First-principles data

formula & space group & experimental value & method & result \\
\hline
CsLa2Y2Te5 & P63/mmc, no. 194 & - & r²SCAN+rVV10 & density 5.88 g/cm^3; ΔE vs. competing phases 6 meV atom⁻¹; E_coh 4.76 eV per atom; DOS at E_F 0.47 per eV per atom \\
MgSe2 & Pnnm, no. 58 & - & r2SCAN meta-GGA & density 4.34 g/cm^3; ΔE vs. competing phases 40 meV atom⁻¹ \\
Be27PoS26 & R3m & - & r2SCAN meta-GGA & density 2.66 g/cm^3; ΔE vs. competing phases 75 meV atom⁻¹; E_coh 4.46 eV per atom \\
Hf2SiSe2 & R-3m, no. 166 & - & r2SCAN meta-GGA & density 7.78 g/cm^3; E_coh 5.63 eV per atom; DOS at E_F 0.215 per eV per atom \\
Pd2AuAl & P4/mbm, no. 127 & - & r2SCAN meta-GGA & density 11.94 g/cm^3; ΔE vs. competing phases 34 meV atom⁻¹; E_coh 4.40 eV per atom; DOS at E_F 0.17 per eV per atom \\
MoCrAl3Si & P2/c & - & r2SCAN meta-GGA & density 4.92 g/cm^3; ΔE vs. competing phases 95 meV atom⁻¹; E_coh 4.33 eV per atom; DOS at E_F 0.28 per eV per atom \\
Zr8Ge8Sb2AsTe5 & P1 & - & r2SCAN meta-GGA & density 7.30 g/cm^3; ΔE vs. competing phases 49 meV atom⁻¹; E_coh 4.78 eV per atom; DOS at E_F 0.28 per eV per atom \\
Hf15N16 & Im-3m, no. 229 & - & r²SCAN+rVV10 & density 13.21 g/cm^3; ΔE vs. competing phases 26 meV atom⁻¹; E_coh 7.68 eV per atom; DOS at E_F 0.26 per eV per atom \\
Sr2ThAs2Se & P-3m1, no. 164 & - & r2SCAN meta-GGA & density 5.86 g/cm^3; ΔE vs. competing phases 3 meV atom⁻¹; E_coh 4.83 eV per atom \\
Ca4NiAu7 & Pm, no. 6 & - & r2SCAN meta-GGA & density 10.21 g/cm^3; ΔE vs. competing phases 56 meV atom⁻¹; E_coh 3.75 eV per atom; DOS at E_F 0.33 per eV per atom \\
GeNb2Mo4S12 & Pnnm, no. 58 & - & r2SCAN meta-GGA & density 4.58 g/cm^3; ΔE vs. competing phases 20 meV atom⁻¹; E_coh 4.92 eV per atom \\
Y5Sc2S8 & Immm, no. 71 & - & r2SCAN meta-GGA & density 4.07 g/cm^3; ΔE vs. competing phases 10 meV atom⁻¹; E_coh 5.78 eV per atom; DOS at E_F 0.37 per eV per atom \\
Sr2InO3Cl & P-421m, no. 113 & - & r²SCAN+rVV10 & density 5.13 g/cm^3; ΔE vs. competing phases 17 meV atom⁻¹; E_coh 4.99 eV per atom \\
AcWN3 & R3m & - & r2SCAN meta-GGA & density 11.06 g/cm^3; ΔE vs. competing phases -80 meV atom⁻¹; E_coh 6.37 eV per atom \\
V2S3 & P6322, no. 182 & V2S3 (phase not stated): density 4.72 g/cm³ (294 K) & r2SCAN meta-GGA & density 4.06 g/cm^3; E_coh 4.85 eV per atom \\
PbHg2Sc3Hf3N5 & P3m1 & - & r2SCAN meta-GGA & density 10.57 g/cm^3; ΔE vs. competing phases 54 meV atom⁻¹; E_coh 5.73 eV per atom; DOS at E_F 0.32 per eV per atom \\